Calculated properties

Task: estimate the RPBE//rev-vdW-DF2 result for the reaction Mo((CH3)3CN)2Cl2* → Mo((CH3)3CN)Cl2* + (CH3)3CN* on Mo(110) precovered with 9.1 CO per nm² (supercell area of 1.75 nm²) (remark: the surface itself rearranges; the layer rearranges into a higher form than its reference, and a lower one may exist; it may split as it lands; a ligand has nearly left the adsorbed molecule; the barrier may be far too high, as the path may not begin at the reactant's lowest pose; only an estimate, as no saddle converged; the reactant is unbound in this method, so this means little).
Answer: activation barrier from the adsorbed reactant 0.38 eV

Task: estimate the transition-state theory on r²SCAN+rVV10 result for one HCl molecule in amorphous SiO2 of ordinary density, built by bond switching (remark: not checked against measurements; the glass is a bond-switching model; uncertain by an order of magnitude or more; a real film may be far more permeable; in some cells the gas only turns or shifts at the saddle, or the top is approximate, as no saddle converged).
Answer: log10 of the permeability in mol/(m s Pa) (dilute gas, 200 °C, median over 5 cells) -26.8, log10 of the permeability in mol/(m s Pa) (dilute gas, 400 °C, median over 5 cells) -23.4 and log10 of the permeability in mol/(m s Pa) (dilute gas, 900 °C, median over 5 cells) -19.9

Task: estimate the ωB97X-D3(BJ) result for the transition state for formation of Ir(SiCl3)(CO)3 and SiCl4 from IrCl(CO)3 and Si2Cl6 by homogeneous vapor-phase silylation (step 2 of 2 along the singlet reaction coordinate).
Answer: Si-Cl distance (bond that the reaction forms) 2.12 Å and Si-Cl Mayer bond order (bond that the reaction forms) 1.00

Task: estimate the binary-encounter-Bethe (BEB) theory on Hartree-Fock orbitals with an ωB97M-V threshold result for gaseous MoO2(NEt2) (name: (diethylamido)dioxomolybdenum) (remark: not checked against measurements).
Answer: total electron-impact ionization cross section at 12 eV 0.492 Å²

Task: estimate the GGA-PBEsol result for diffusion of the O self-interstitial along the (01-12) twin boundary in corundum Al2O3 (defect charge -2) (remark: the same calculation in r2SCAN missed its lab check; no finite-size charge correction).
Answer: migration barrier (along [2-1-10]) 0.97 eV, migration barrier (along [01-1-1]) 0.44 eV and migration barrier in the easiest direction minus the bulk's -0.07 eV

Task: estimate the RPBE//rev-vdW-DF2 result for the reaction Pt(CH3)2(CO)2* → Pt(CH3)(CO)2* + CH3* on Si-terminated PtSi(011) (axes b < a < c) precovered with 5.7 I per nm² (supercell area of 1.58 nm²) (remark: the surface itself rearranges; the layer rearranges into a higher form than its reference, and a lower one may exist).
Answer: energy of the transition state relative to the gas-phase reactant 3.70 eV

Q: What does BEEF-vdW on rev-vdW-DF2 geometries give for an ordered monolayer of the phosphonic acid C18H39O3P (R-PO(OH)2 → RPO3H* + ½ H2, R = octadecyl) on bare RuAl(110) (3.19 molecules per nm², 2 per cell) (remark: not checked against measurements; r2SCAN+rVV10's magnetism here may be an artefact)?
A: The reaction energy per molecule (from the uncoated surface and the gas, negative if favourable) is -2.66 eV and the work function of the uncoated surface is 4.91 eV.

Q: What does HSE06 ΔSCF on r²SCAN+rVV10 geometries give for an O atom (bonded to H and C) of intact adsorbed acetylacetone (enol) on bare (11-20) face of 4H-SiC (surface concentration Γ = 0.93 nm⁻²) (remark: not checked against measurements; at best metastable, as a reacted form is lower)?
A: The core-level O 1s binding-energy shift (relative to O bonded to H and C in gaseous Hacac) is -1.75 eV.

Task: estimate the DD-PBE0 on HSE06 geometries result for a Si(Hf)-O(i) pair in HfO2 in Pca21 (charge +1, spin 1/2, about C1 symmetry, nucleus: Hf with 7 O at 2.02 to 2.26 Å, 3.11 Å from the atom with the most spin) (remark: the electron may be partly the host's own; the isotropic part lacks core polarization).
Answer: isotropic ¹⁷⁷Hf hyperfine coupling a 15.8 MHz and axial ¹⁷⁷Hf hyperfine coupling b (A∥ = a + 2b) 4.61 MHz

Task: estimate the GGA-PBEsol result for the band of the bend of OH bonded to two Zn (the lower in wavenumber of 2 such; one mode per cell) at the reacting site after the step O-H* + O-AlMe2* → (O)2AlMe* + CH4 (earlier: AlMe3 monomer binds at O-H and loses Me as CH4) on a-InGaZnO4 surface at a coverage of 6.9 OH/nm² (1.2 nm² surface cell) (remark: not checked against measurements; one small patch, and a learned potential made the glass; another conformer than in r2SCAN+rVV10; the product may have lower forms; rough, from few k-points).
Answer: infrared intensity (per cell, summed over both in-plane directions) 160 km/mol

Q: What does r²SCAN give for Mo(i) in ordered Ga0.875Al0.125As in F-43m (ordered phase of the alloy)?
A: The distance from the Mo atom to its nearest neighbour, Ga (charge +2) is 2.56 Å, the distance from the Mo atom to its nearest neighbour, Ga (charge +1) is 2.53 Å and the distance from the Mo atom to its nearest neighbour, Ga (charge 0) is 2.52 Å.

Q: What does r²SCAN + T-matrix and Boltzmann transport give for C(N) in AlN (charge state +5, off-site C (interstitial–vacancy-like), free-carrier scattering neglected, directionally averaged) (remark: this method missed its lab check on dopants that give free carriers; the defect's scattering is probably a little low)?
A: The lattice thermal conductivity at 300 K (1e17 defects/cm³) is 343 W/(m K), the lattice thermal conductivity at 300 K (1e18 defects/cm³) is 326 W/(m K), the lattice thermal conductivity at 300 K (1e19 defects/cm³) is 237 W/(m K) and the lattice thermal conductivity at 300 K (1e20 defects/cm³) is 97.6 W/(m K).